Computed values

Crystal, Space group, Case, Method, Remark, Surface energy [J/m2]
Nb4VGa3(101), No. 140, thickness t = 11.1 Å, HISS, doubtful: it includes the strain energy of another functional's geometry, 2.6
UBC(100), No. 63, thickness t = 3.6 Å, HSE, doubtful: it includes the strain energy of another functional's geometry, 2.6
Nb2TiVO8(100), No. 44, thickness t = 10.0 Å, r²SCAN, doubtful: a label or description may not fit the structure that was computed, 0.7
MnFe4(010), No. 69, thickness t = 7.8 Å, MEAM (force field), -, 2.2